DFT results

With LAK on r2SCAN geometries, we obtain for a Zn atom (bonded to 4 O; 2.41 Å from the defect) at interstitial H (charge -1; as H on metal; nearest metals Zn at 1.7 Å, Ga at 1.9 Å, Zn at 2.4 Å, Ga at 2.5 Å and In at 3.4 Å) in amorphous In-Ga-Zn oxide (In:Ga:Zn = 1:2:1) (remark: such values missed their lab check; a learned potential made the glass; usually not the lowest form at this charge) an electric quadrupole interaction constant C_Q(⁶⁷Zn) of -16.8 MHz. With r2SCAN+rVV10 with HSE06 band edges, we obtain for a copper-on-molybdenum substitution (CuMo) in 2H-MoTe2 (P63/mmc, No. 194) (remark: a charge may not be stable; this method missed its lab check on levels) a ZPL position for hole capture by a center of charge -1 of 0.73 eV, a Franck-Condon shift dFC for capture of a hole by a center of charge -1 of 0.05 eV and an emission bandwidth at 300 K for hole capture by a center of charge -1 of 0.12 eV. Calculations on a Zn atom (bonded to 4 O; 2.40 Å from the defect) at interstitial H (charge +1; as a hydroxyl; nearest metals Zn at 2.3 Å, Zn at 2.4 Å, Ga at 2.5 Å, Zn at 2.8 Å and Zn at 3.0 Å) in amorphous Ga-Zn oxide (Ga:Zn = 1:2) with DFT (r2SCAN) (remark: such values missed their lab check; a learned potential made the glass; the sign means little, as η is near 1) yield an electric quadrupole interaction constant C_Q(⁶⁷Zn) of -14.0 MHz and a η (EFG) of 0.97. With DD-PBE0 on HSE06 geometries, we obtain for a strontium-on-gallium substitution (SrGa) in monoclinic Ga2O3 (charge 0, spin 1/2, on the Ga site with 6 O at a mean 2.00 Å, about C1 symmetry, nucleus: Ga with 4 O at 1.82 to 1.86 Å, 2.92 Å from the atom with the most spin) (remark: a lower, rearranged state exists) a ⁶⁹Ga quadrupolar coupling constant CQ of 12.7 MHz and an atomic spin population (Voronoi partitioning) of -0.005 electrons. Calculations on a single Cu atom adsorbed at the B step edge (triangular microfacet) of Os(0001) with RPBE (remark: the same calculation in r2SCAN+rVV10 missed its lab check on metal adatoms) yield an adsorption energy at the base of the step, with respect to an isolated atom (negative means binding) of -3.265 eV. Calculations on the gas-phase protolysis MoCp2Cl2 + HI → MoCp2ClI + HCl with transition-state theory with Eckart tunneling on ωB97M-V//ωB97X-D3(BJ) (remark: this method missed its lab check on rates; spin-contaminated) yield a base-10 logarithm of the limiting high-pressure rate constant k∞ in cm³ molecule⁻¹ s⁻¹ at 100 °C of -23.7, a base-10 logarithm of the limiting high-pressure rate constant k∞ in cm³ molecule⁻¹ s⁻¹ at 200 °C of -21.6, a base-10 logarithm of the limiting high-pressure rate constant k∞ in cm³ molecule⁻¹ s⁻¹ at 300 °C of -20.2 and a base-10 logarithm of the limiting high-pressure rate constant k∞ in cm³ molecule⁻¹ s⁻¹ at 400 °C of -19.3. Calculations on the product complex for the gas-phase ligand-exchange reaction MoO2Cl2 + Ga(CH3)3 → MoO2(CH3)Cl + Ga(CH3)2Cl (multiplicity: singlet) with ωB97M-V//ωB97X-D3(BJ) (remark: not checked against measurements) yield an enthalpy minus the summed enthalpies of the isolated reactants, all at 298 K of -100.8 kJ mol⁻¹. Calculations on the hydrolysis of the Si–O bond of Si(CH3)(OH)2-OSiH3 (a low-k organosilicate cluster model) in aqueous solution (pure water, 2 explicit water molecules added, via the associative pathway) with PBE0-D3(BJ)/SMD//B3LYP-D4 (remark: this method missed its lab check; in ωB97M-V/SMD it lies below a neighboring minimum, so is no barrier from that side) yield a relative Gibbs energy of TS2 (hydrogen transfer, 25 °C, separated reactants as zero) of 102.4 kJ mol⁻¹. Calculations on the O atom (of those within 4 Å) whose 1s level changes most at an O vacancy holding one H (charge -1; with two electrons trapped on metals) in a-In-Zn-O (cation ratio In:Zn = 5:1) with LAK ΔSCF on r2SCAN geometries (remark: not checked against measurements; a learned potential made the glass; without the cell's charged background, about 0.2 eV higher per unit of positive charge; most sites may ionize in a larger cell; some sites aren't minima in HSE06; most sites are probably less stable than at charge +1) yield a mean O 1s binding energy of 13 sites minus that of all O atoms in the defect-free film of -0.35 eV, an O 1s binding energy minus its mean over O atoms in the defect-free film, lowest of 13 sites of -0.95 eV, a shift in O 1s core-electron binding energy (ΔCEBE) from the O average of the film without defects, maximum of 13 sites of 0.12 eV, an average O 1s chemical shift for oxygen bonded to 3 In (4 sites, relative to the mean oxygen binding energy in the defect-free film) of -0.49 eV and an average O 1s chemical shift for oxygen bonded to 4 In (7 sites, relative to the mean oxygen binding energy in the defect-free film) of -0.19 eV. With PBEsol on rescaled r2SCAN geometries, we obtain for a self-supporting film (orientation (001), thickness 1.08 nm) of Al3Zr (I4/mmm, No. 139) (D0₂₃ structure, 7 atomic layers, Al-terminated on both faces with the cut 2.14 Å above the next Al/Zr layer, 300 K, current along [010]) (remark: not checked against measurements) a conductance per unit width in the ballistic limit (Fermi energy shifted by -0.2 eV) of 8.21 G₀/nm, a conductance per unit width in the ballistic limit (Fermi energy shifted by -0.1 eV) of 8.53 G₀/nm, a conductance per unit width in the ballistic limit (Fermi energy shifted by +0.1 eV) of 7.12 G₀/nm and a conductance per unit width in the ballistic limit (Fermi energy shifted by +0.2 eV) of 7.27 G₀/nm. With hybrid DFT (HSE06), we obtain for Fe on Ga's site next to In on Ga's site in wurtzite GaN (P63mc) (charge +1, spin 2, about Cs symmetry, nucleus: Ga with 4 N at 1.93 to 1.96 Å, 3.22 Å from the atom with the most spin, mean of 2 alike) (remark: the isotropic part lacks core polarization) an isotropic hf interaction constant a of ⁶⁹Ga of 11.7 MHz and a b(⁶⁹Ga) (axial hf term, A∥ = a + 2b) of 1.41 MHz. With r2SCAN on HSE06 geometries, we obtain for sulfur at a substitutional site (SC) in diamond (C) (charge +1, spin 1/2, about C3v symmetry, nucleus: C with 3 C at 1.52 to 1.53 Å and 1 S at 1.82 Å, 1.82 Å from the atom with the most spin) (remark: in a test radical the isotropic part was over 25% off the all-electron value) a ¹³C isotropic hyperfine parameter a_iso of 195 MHz and a dipolar ¹³C hyperfine coupling constant T (A∥ = a_iso + 2T) of 16.4 MHz. With DFT (r2SCAN), we obtain for an O vacancy holding one H in amorphous In-Sb oxide (In:Sb = 5:1) (Fermi energy set to the CBM, with respect to ½O2 and ½H2) (remark: a learned potential made the glass; not checked against measurements; some of its traps are shallow in r2SCAN, and may ionise in a larger cell) a σ(E_f) over sites, q = -1 of 0.19 eV. Calculations on a C atom (bonded to O and 2 C, and to N of the surface; one of 2 alike) of intact adsorbed hexafluoroacetylacetone (enol) on bare β-Si3N4(0001) (coverage 0.67 per nm²) with r2SCAN ΔSCF on r2SCAN+rVV10 geometries (remark: not checked against measurements; the surface is metastable, as it has a lower form; at best metastable, as a reacted form is lower) yield a core-level C 1s binding-energy shift (relative to C bonded to O and 2 C in gaseous Hhfac, a mean over 2 such atoms) of -0.35 eV, an initial-state part of the C 1s shift (relative to C bonded to O and 2 C in gaseous Hhfac, a mean over 2 such atoms) of 1.06 eV and a final-state (screening) part of the C 1s shift (relative to C bonded to O and 2 C in gaseous Hhfac, a mean over 2 such atoms) of -1.41 eV. Calculations on Ni2(C8H20O4Sb)4 sublimation (molecular crystal, SG P-1, 1 f.u./primitive cell) with r2SCAN+rVV10//rev-vdW-DF2 (remark: the same calculation in rev-vdW-DF2 missed its lab check on differences between like compounds) yield a ΔE_sub (static, no vibrations) of 274.8 kJ mol⁻¹ and a ΔH_sub(298 K) estimated as ΔE_static − 2RT of 269.9 kJ mol⁻¹. With HSE06 on r2SCAN geometries, we obtain for an In atom (bonded to 5 O; 3.83 Å from the defect) at an O vacancy with one H 3.6 Å away (charge -1; as H on metal; the missing O was bonded to 2 In and 2 Zn; the metals nearest to the vacant site are In at 1.8 Å, In at 2.1 Å, Zn at 2.3 Å, Zn at 2.4 Å and In at 3.5 Å) in amorphous In-Ga-Zn oxide (In:Ga:Zn = 1:1:4) (remark: such values missed their lab check, which had only other elements; a learned potential made the glass; it may ionize in a larger cell; metals trap two of the electrons, and in HSE06 such forms are almost never as stable as charge +1) a quadrupole coupling constant C_Q of ¹¹⁵In of -213 MHz. Calculations on CuI* → Cu* + I* on θ-CuAl2(001) terminated by Al, CH3-precovered at 6.8 per nm² (1.46 nm² surface supercell) with optB88-vdW//rev-vdW-DF2 (remark: this method puts whole depositions too far uphill; the surface itself rearranges; the layer rearranges into a higher form than its reference, and a lower one may exist; an adsorbed atom has sunk below the surface) yield a reaction energy relative to isolated adsorbed species, without coadsorbate interactions of -0.01 eV. Calculations on an In atom (bonded to 6 O; to 5 O without the defect; 2.70 Å from the defect) at interstitial H (charge +1; as a hydroxyl; nearest metals Zn at 2.3 Å, In at 2.6 Å, In at 2.7 Å, In at 2.7 Å and In at 2.8 Å) in a-In-Zn-O (cation ratio In:Zn = 2:1) with DFT (r2SCAN) (remark: such values missed their lab check, which had only other elements; a learned potential made the glass; the structure isn't a minimum in HSE06) yield a quadrupole coupling constant C_Q of ¹¹⁵In of 243 MHz and a η (EFG) of 0.89. Calculations on solid-phase Fe2(CO)6(Se2) (crystal of discrete molecules packed in P-1, 2 f.u. in the primitive cell) with rev-vdW-DF2 (remark: this method missed its lab check on differences between like compounds; melting and decomposition are ignored; this method overstates metal-organics' vapor pressures, on average over tenfold; this functional's sublimation energies depend on the pseudopotentials) yield a log10 VP (Pa, 0 °C) of -0.2, a log10 VP (Pa, 25 °C) of 1.2, a log10 VP (Pa, 50 °C) of 2.3, a log10 VP (Pa, 100 °C) of 4.2 and a T_sub(P_vap = 1 Torr) of 318 K. Calculations on the reactant complex of the gas-phase abstraction Ga(C2H5)3 + F → Ga(C2H4)(C2H5)2 + HF (doublet) with ωB97M-V//ωB97X-D3(BJ) (remark: not checked against measurements) yield an enthalpy minus the summed enthalpies of the isolated reactants, all at 298 K of -308.8 kJ mol⁻¹. Calculations on the band of the O-H stretch of hydrogen-bonded OH bonded to Si (one mode per cell) at the reacting site before the step Hf-O-H* + SiMe3(NMe2) → Hf-O-SiMe3* + HNMe2 (earlier: HfCl4 binds at O-H and loses Cl as HCl, then H2O replaces the grafted group's Cl with OH, releasing HCl (three times)) on alpha-cristobalite SiO2 (101) surface carrying 4.9 × 10¹⁴ single silanols/cm² (1.6 nm² supercell) with DFT (PBEsol) (remark: such values missed their lab check in r2SCAN+rVV10) yield a harmonic normal-mode frequency of 3054 cm^-1. With r2SCAN+rVV10, we obtain for the reaction CCTBA → CO* + C11H10Co2O5* (dissociative adsorption) on bare Al(111) facet (surface cell area 1.10 nm²) (remark: this method missed its lab check on barriers) an ETS relative to separated reactants of 0.06 eV and a ΔE‡_rev of 0.32 eV. With DFT (r2SCAN), we obtain for an O atom (bonded to 1 In, 1 Ga and 2 Zn; to 1 In, 1 Ga and 1 Zn without the defect; 2.68 Å from the defect) at an O vacancy (charge 0; the missing O was bonded to 1 In and 2 Ga; nearest metals Ga at 1.1 Å, Ga at 1.7 Å, In at 2.6 Å, In at 3.0 Å and Zn at 3.3 Å) in amorphous In-Ga-Zn oxide (In:Ga:Zn = 2:1:1) (remark: not checked against measurements; a learned potential made the glass; with the core hole its sign may differ) an initial-state O 1s core-level binding energy shift relative to the O average in the defect-free film of -0.07 eV and an initial-state O 1s core-level shift (CLS) from the same atom's binding energy in the pristine structure of 0.00 eV. With DFT (PBEsol), we obtain for diffusion of the substitutional W–V_Al complex along the [1-10]-axis Σ3 (111) symmetric tilt grain boundary of IrAl (CsCl type) (remark: not checked against measurements) an Em along [1-10] of 2.03 eV, an Em along [11-2] of 2.03 eV, an excess migration barrier over bulk for the easiest direction of -1.94 eV and a migration barrier in the easiest direction minus the bulk's, plus the segregation energy of -2.72 eV.